First-principles data

Crystal & Space group & Case & Theory & Remark & Formation energy relative to that of off-center Cl on Ni's site [eV] \\
\hline
nickel monosilicide & Pnma & Cl on Si's site near Si on Ni's site & r²SCAN & not checked against measurements & -0.25 \\